Computed values

Compound	Symmetry	Case	Method	Remark	Result	experimental value
Ru₂Te	P6₃/mmc	-	DFT-PBEsol	-	elastic tensor component C33 241.7 GPa; elastic tensor component C44 66.09 GPa; Poisson's ratio (Hill) 0.373; longitudinal sound velocity v_l (polycrystalline) 5.013 km s⁻¹; transverse acoustic velocity v_T in polycrystalline form 2.255 km s⁻¹; Debye characteristic temperature from elastic data 292.7 K	-
LaYO3	R-3	R-3 order with 50% unlike pairs	DFT-PBEsol	-	volume 15.7 Å3/atom	-
Au₅Ag₄	I4/mmm	-	DFT (r2SCAN)	-	volume 17.4 Å3/atom	-
LiZnIn₂	R3̄m	-	PET-MAD-S 1.6 (machine-learned potential)	-	elastic tensor component C44 15.38 GPa; Poisson's ratio (Hill) 0.384; longitudinal sound velocity v_l (polycrystalline) 2.994 km s⁻¹; transverse acoustic velocity v_T in polycrystalline form 1.300 km s⁻¹; Debye characteristic temperature from elastic data 159.8 K	-
niobium dioxide	I4₁/amd	-	DFT (r2SCAN)	-	DOS within ~0.2 eV of E_F 0.240 states/eV per atom; shear modulus (VRH average) 101.1 GPa; Young's modulus (Voigt–Reuss–Hill average) 259.7 GPa; ΔE relative to I41/a 67.72 meV atom⁻¹; Poisson's ratio (Hill) 0.285; longitudinal sound velocity v_l (polycrystalline) 7.580 km s⁻¹	NbO2 (tetragonal, I41/a): shear modulus = 97.19 GPa (296 K, Hill average from single-crystal constants, ultrasonic pulse), Poisson's ratio = 0.319 (296 K, Hill average from single-crystal constants, ultrasonic pulse), longitudinal speed of sound = 7.832 km/s (296 K, Hill average from single-crystal constants, ultrasonic pulse)
hexagonal La2O3	P-3m1	+2% uniaxial strain along [11-20]	WC	doubtful	m_e* 1.34 m0	-
TiCuFeAl	F-43m	-	PBEsol+DMFT	-	largest paramagnetic-state d-shell local moment at long times 0.641 Bohr magnetons; largest instantaneous d-electron local moment 1.777 Bohr magnetons; quasiparticle mass enhancement factor m*/m_b 1.613	-
Na₃Ba₃Sb₂Bi	P6̄2m	[112̄0], [0001] shear strain component = +1.2%	hybrid DFT (HSE06)	-	computed E_g 1.26 eV	-
BaMgAg₂As₂O₈	P3̄	cell parameters taken from BaMgAg₂V₂O₈	LAK	-	m_e* 0.36 m0	-
Hf₄Mn₂Fe₃Co₃	P1̄	-	DFT-PBEsol	-	volume 13.3 Å3/atom	-
YLiGa	C2/m	-	DFT (r2SCAN)	-	Debye characteristic temperature from elastic data 286.9 K	-
In₂ScAl₅N₈	Cm	-	PET-OMAD-S (machine-learned potential)	-	enthalpy of formation -1.09 eV atom⁻¹	-